Gd1 Pd2 Si2 in I4/mmm by DFT (r2SCAN) → volume-specific absorption cross-section σ_abs/V of a small sphere in H₂O (400–700 nm) 27 μm²/μm³, volume-specific absorption cross-section σ_abs/V of a small sphere in H₂O (700–1350 nm) 6.1 μm²/μm³
Ga1 Nb2 Pd1 in P4/mmm by DFT (r2SCAN) → volume per atom 16 Å^3/atom
C16H20N4O4 in P-1 by r2SCAN+rVV10 → computed band gap 3.3 eV
Ge2 Ni1 Y2 in C2/m by hybrid DFT (HSE06) → max abs(m) in Y atomic spheres 0.14 Bohr magnetons